DD-r²SCAN run on α-Al2O3 (R-3c), C on Al's site next to a vacancy of O, net spin 0 μB at charge +1 and 1 μB at charge 0, in a metastable form at charge +1 (remark: it has rearranged away from the named sites; one charge is never the lowest (negative U)) finished: mass-weighted lattice relaxation ΔQ between the +1 and 0 charge states = 1.66 amu^½ Å, ΔR_max between charge states +1 and 0 = 0.17 Å